Calculated properties

[r2SCAN+rVV10] Bi₄Ca₁₀O₃ [#139]: interband part of Im ε(ω) at a photon energy of 3 eV = 9.0, interband part of Im ε(ω) at a photon energy of 5 eV = 9.6
[r2SCAN] AuNiPdSn [#216]: interband part of Im ε(ω) at a photon energy of 0.5 eV = 11, interband part of Im ε(ω) at a photon energy of 0.75 eV = 3.3, interband part of Im ε(ω) at a photon energy of 1 eV = 3.7, interband part of Im ε(ω) at a photon energy of 1.25 eV = 10, interband part of Im ε(ω) at a photon energy of 1.5 eV = 10, interband part of Im ε(ω) at a photon energy of 2 eV = 12
[r2SCAN] CuFe₄Pt₅ [#123]: interband part of Im ε(ω) at a photon energy of 0.5 eV = 31, interband part of Im ε(ω) at a photon energy of 0.75 eV = 23, interband part of Im ε(ω) at a photon energy of 1 eV = 19, interband part of Im ε(ω) at a photon energy of 1.25 eV = 22, interband part of Im ε(ω) at a photon energy of 1.5 eV = 26, interband part of Im ε(ω) at a photon energy of 2 eV = 27
[r2SCAN] AgMn₂S₄ [#227]: interband part of Im ε(ω) at a photon energy of 0.5 eV = 28, interband part of Im ε(ω) at a photon energy of 0.75 eV = 20, interband part of Im ε(ω) at a photon energy of 1 eV = 9.9, interband part of Im ε(ω) at a photon energy of 1.25 eV = 13, interband part of Im ε(ω) at a photon energy of 1.5 eV = 9.1, interband part of Im ε(ω) at a photon energy of 2 eV = 6.4